Calculated properties

With DFT (PBEsol), we obtain for Ge4S3Te (C2/m) a formation enthalpy of -0.20 eV atom⁻¹. With hybrid DFT (HSE06), we obtain for trigonal SnGeTiO6 (P312) (using the SnGeSiO6 cell parameters) (remark: without LO-TO splitting) an ω_max(Γ) of 856 cm⁻¹. Calculations on tetragonal SrNi2Si2 (I4/mmm) ((001) plane strained biaxially by -3.6%) with hybrid DFT (HSE06) yield a wavenumber of the lowest-lying optical phonon at the Brillouin zone centre (negative if imaginary) of 134.5 cm⁻¹. With DFT (PBEsol), we obtain for orthorhombic CaRh2B2 (Fddd) a ρ(300 K) of 39.9 micro-ohm cm. With DFT (r2SCAN), we obtain for BaCaS2 (R-3m) (+0.8% biaxial strain in the (0001) plane) a strain energy of 0.979 meV per atom and an average in-plane normal stress (+ tensile, − compressive) of 0.698 GPa. Calculations on tetragonal Ni3ZnAl2 (P4/mmm) with DFT (PBEsol) yield a N(E) within ~0.2 eV of E_F of 0.473 states/eV per atom, a VRH shear modulus G of 64.20 GPa, a Hill Young's modulus E_H of 171.3 GPa, an elastic stiffness constant C11 of 202.7 GPa, an elastic stiffness constant C12 of 159.6 GPa and an elastic stiffness constant C13 of 155.7 GPa. With DFT (r2SCAN), we obtain for tetragonal Cu4In (I4/m) a volume per atom of 13.4 Å^3/atom. With MS-PBEl, we obtain for BaCd2 (Fd-3m) a theoretical band gap of 0.00 eV. With hybrid DFT (HSE06), we obtain for BaTiV2O8 (P-3m1) a mass per unit volume of 3.691 g/cm^3, a ⟨d_NN⟩ of 1.802 Å, a cell length a of 5.497 Å, a c-axis length of 7.137 Å and a mean bond length between the Ti site and its 6 nearest neighbours of 1.935 Å. With DFT (r2SCAN), we obtain for cubic HfZr3CN3 (Pm-3m) a cell length a of 4.599 Å, a mass per unit volume of 8.640 g/cm^3 and a ⟨d_NN⟩ of 2.300 Å. With DFT-LDA, we obtain for rhombohedral ScInSb2Te6 (R3m) a volume per atom of 30.2 Å^3/atom. Calculations on rhombohedral RbMgP3O6 (R3) with DFT (r2SCAN) yield an electron effective mass m* of 1.27 m_e. With DFT-LDA, we obtain for SrCaAuP (F-43m) a formation enthalpy of -0.94 eV atom⁻¹. Calculations on rhombohedral TaAl4 (R-3m) with DFT (PBEsol) yield a volume per atom of 16.6 Å^3/atom. With rSCAN, we obtain for cubic CuAl (Pm-3m) ((001) plane strained biaxially by +1.6%) a theoretical band gap of 0.00 eV. When unstrained CuAl (C2/m) is measured, the band gap is 0 eV (metallic, no gap). With hybrid DFT (HSE06), we obtain for rhombohedral Sc3In3GaN7 (R3m) ((0001) plane strained biaxially by +0.5%) a theoretical direct band gap of 2.055 eV.